{"compound": "Pt2 S2 Se4 Ti1", "space_group": "P-3m1", "system": "neutral Ti vacancy (V_Ti), 36-atom supercell", "method": "vdW-DF2", "remark": "doubtful: the average over energy may be far from the value at the Fermi level itself, and can even change the other way", "density of states within about 0.4 eV of the Fermi level [states/eV per atom]": 0.360}
{"compound": "Bi2 Pd6 Sb1 Sr3", "space_group": "P-3m1", "method": "LDA", "density of states within about 0.4 eV of the Fermi level [states/eV per atom]": 0.342}
{"compound": "La3FeGa3Ge2", "space_group": "P31m", "system": "neutral Ga-on-Ge antisite, 27-atom cell", "method": "PBEsol", "density of states within about 0.4 eV of the Fermi level [states/eV per atom]": 0.600}
{"compound": "Mo1 S2 Se2 Ti1", "space_group": "P3m1", "method": "GFN1-xTB (tight binding)", "remark": "doubtful: it relaxed to a cell whose proportions differ from the given one's by over 8%", "density of states within about 0.4 eV of the Fermi level [states/eV per atom]": 0.540}
{"compound": "Co1 La1 Ni1", "space_group": "P-6m2", "method": "vdW-DF2", "density of states within about 0.4 eV of the Fermi level [states/eV per atom]": 1.290}
{"compound": "Au4 Co3 Cu1 In4", "space_group": "P2/m", "method": "PBEsol", "density of states within about 0.4 eV of the Fermi level [states/eV per atom]": 0.740, "spin polarisation near the Fermi level [%]": -35.49, "largest spin moment on one atom [μB]": 0.888, "energy of mixing from CuAuIn and CoAuIn in the Imma structure [meV/atom]": -10.33}
{"compound": "Ga1 Hf1 Tl2", "space_group": "Fmmm", "method": "rev-vdW-DF2", "density of states within about 0.4 eV of the Fermi level [states/eV per atom]": 0.390}
{"compound": "NbMo4Pt2Cu", "space_group": "P-4m2", "method": "r2SCAN", "density of states within about 0.4 eV of the Fermi level [states/eV per atom]": 0.724}